MACE-MPA-0 (machine-learned potential) gives neutral Te on the Sc site (TeSc) (next to 6 Sb) in Sb2 Sc3 Te1 (P63/mmc) (48-site supercell, all Δμ = 0 relative to the elemental phases) a defect formation energy of 3.97 eV.
r2SCAN+SOC gives neutral Mg on the Ga site (MgGa) (3-fold site) in Ga9 La3 Mg2 (C2/m) (28-site supercell, all Δμ = 0 relative to the elemental phases) (remark: doubtful: it includes the strain energy of another functional's geometry) a defect formation energy of 0.57 eV.
r2SCAN-L predicts that a neutral Ru vacancy (next to 1 C and 2 N) in Mo2Ru2CN (Pm) (36-atom cell, from the pure elements) (remark: doubtful: it includes the strain energy of another functional's geometry) has a defect formation energy of 0.99 eV.
r2SCAN+rVV10 predicts that neutral N on the C site (NC) in C1 Mo1 N2 Nb2 (P3m1) (24-site supercell, all Δμ = 0 relative to the elemental phases) has a defect formation energy of -1.24 eV.
PET-MAD-S 1.6 (machine-learned potential) predicts that a neutral Ga vacancy in TaPt9Ga2 (P4/mmm) (24-atom cell, from the pure elements) has a defect formation energy of 2.30 eV.
DFT-LDA gives neutral interstitial N (N_i) in N3 Zr4 (I4/mmm) (35-atom supercell, N-rich conditions) (remark: doubtful: it includes the strain energy of another functional's geometry) a defect formation energy of -4.71 eV.
optPBE-vdW predicts that a neutral Pb vacancy (VPb) (site 1 of 4) in Mg3 Pb4 S3 Se4 (R3m) (42-site supercell, all Δμ = 0 relative to the elemental phases) (remark: doubtful: it includes the strain energy of another functional's geometry) has a defect formation energy of 1.69 eV.
DFT (PBEsol) gives a neutral Y vacancy in Y3PdNiCuAl3 (P3) (27-atom cell, from the pure elements) a defect formation energy of 3.49 eV.
DFT (PBEsol) predicts that a neutral Cu vacancy (VCu) (4-fold site) in Al1 Cu3 Ga4 La2 (P-4m2) (30-site supercell, all Δμ = 0 relative to the elemental phases) has a defect formation energy of 1.26 eV.
r2SCAN meta-GGA gives a neutral Mg vacancy (VMg) in NiAs-type MgSe (P63/mmc) (36-atom supercell, Se-rich conditions) a defect formation energy of 1.82 eV.
r2SCAN+rVV10+SOC predicts that a neutral La vacancy (VLa) in Ge2 La1 Li1 (Pnma) (32-site supercell, all Δμ = 0 relative to the elemental phases) (remark: doubtful: it includes the strain energy of another functional's geometry) has a defect formation energy of 3.87 eV.
r2SCAN+D3(BJ) predicts that a neutral Se vacancy (site 1 of 4) in Hf3Se4Te2 (P3m1) (36-atom cell, from the pure elements) has a defect formation energy of 4.53 eV.
DFT (PBEsol) predicts that a neutral O interstitial (O_i) in ordered TiIn0.5Ga0.5 (P4/mmm) (32-site supercell, all Δμ = 0 relative to the elemental phases) has a defect formation energy of -3.08 eV.
r2SCAN+SOC gives a neutral H interstitial (H_i) in C6 Ta3 Ti2 V1 (P-1) (24-site supercell, all Δμ = 0 relative to the elemental phases) (remark: doubtful: it includes the strain energy of another functional's geometry) a defect formation energy of 1.31 eV.
PET-MAD-S 1.6 (machine-learned potential) gives a neutral Ge vacancy (VGe) in Ge3 Nb2 Ti3 (P63/mcm) (32-site supercell, all Δμ = 0 relative to the elemental phases) a defect formation energy of 3.58 eV.
DFT (PBEsol) gives a neutral C interstitial (C_i) in B2 Mo1 Ni1 (P21/m) (32-site supercell, all Δμ = 0 relative to the elemental phases) a defect formation energy of 3.28 eV.
PET-MAD-S 1.6 (machine-learned potential) gives neutral P on the N site (PN) (site 1 of 3) in As2 In6 N3 P1 (Cm) (36-site supercell, all Δμ = 0 relative to the elemental phases) a defect formation energy of -0.78 eV.
DFT (PBEsol) predicts that a neutral Mg vacancy (VMg) (site 2 of 2) in Cd1 Mg2 O6 Te1 (R3) (40-site supercell, all Δμ = 0 relative to the elemental phases) has a defect formation energy of 8.83 eV.
HSE06 hybrid DFT predicts that a neutral As vacancy (VAs) (site 2 of 2) in As2 Bi1 Se1 Y4 (P2/m) (32-site supercell, all Δμ = 0 relative to the elemental phases) (remark: doubtful: it includes the strain energy of another functional's geometry) has a defect formation energy of 4.34 eV.
r2SCAN+D3(BJ) gives neutral Pd on the Pt site (PdPt) in Ag1 Mg1 Pd1 Pt1 (Pmmm) (32-site supercell, all Δμ = 0 relative to the elemental phases) a defect formation energy of 0.10 eV.
r2SCAN meta-GGA gives a neutral S vacancy (VS) (site 1 of 4) in ordered Cd0.25Zn0.75S (Cm) (32-site supercell, all Δμ = 0 relative to the elemental phases) a defect formation energy of 3.49 eV.
r2SCAN-L gives neutral W on the Mo site (WMo) in Mo2 Nb1 Si8 W1 (I4/mmm) (24-site supercell, all Δμ = 0 relative to the elemental phases) a defect formation energy of 0.43 eV.
r2SCAN meta-GGA predicts that a neutral Sc vacancy (VSc) in Ba2 Fe1 O6 Sc1 (Fm-3m) (40-site supercell, all Δμ = 0 relative to the elemental phases) (remark: not the ground state) has a defect formation energy of 12.34 eV.
SCAN+rVV10 gives a neutral O vacancy (VO) (next to 1 Ti) in tetragonal BaTiO3 (P4mm) (30-site supercell, all Δμ = 0 relative to the elemental phases) (remark: doubtful: it includes the strain energy of another functional's geometry) a defect formation energy of 5.92 eV.